First-principles data

Task: estimate the hybrid DFT (HSE06) result for tetragonal CsHI₂ [I4/mcm] (ε = -1.5% along [100], all other strain components zero).
Answer: calculated band gap 4.74 eV

Q: What does DFT (r2SCAN) give for tetragonal Ti₃Ni₂Zn [P4/mmm] (shear strain of +0.75% between the [001] and [110] directions)?
A: The calculated band gap is 0.00 eV.

Q: What does DFT (r2SCAN) give for trigonal MgLaNi₂Sn₂ [P3̄m1]?
A: The calculated band gap is 0.00 eV.

Q: What does vdW-DF2 give for cubic Zn₄As [Pm3̄m]?
A: The calculated band gap is 0.00 eV.